Calculated properties

r2SCAN+rVV10 with HSE06 band edges gives Pc Ag2ZnSiS4(010) on Pmn21 Ag3AsS4(010) a valence band offset ΔE_v (positive if lower in Ag3AsS4) of -0.180 eV and a conduction band offset ΔE_c (positive if lower in Ag3AsS4) of 1.21 eV.

r2SCAN+rVV10 with HSE06 band edges gives F-43m CdTe(110) on Fm-3m ZrO2(110) a valence band offset ΔE_v (positive if lower in ZrO2) of 2.59 eV and a conduction band offset ΔE_c (positive if lower in ZrO2) of -1.11 eV.

r2SCAN+rVV10 with HSE06 band edges gives R-3m Ba3Nb2O8(01-12) on Pbam PbZrO3(100) a valence band offset ΔE_v (positive if lower in PbZrO3) of -0.981 eV and a conduction band offset ΔE_c (positive if lower in PbZrO3) of 1.68 eV.

r2SCAN+rVV10 with HSE06 band edges predicts that SrHBr(001) on a SrTiO3(100) substrate has a valence band offset ΔE_v (positive if lower in SrTiO3) of 0.228 eV and a conduction band offset ΔE_c (positive if lower in SrTiO3) of 1.67 eV.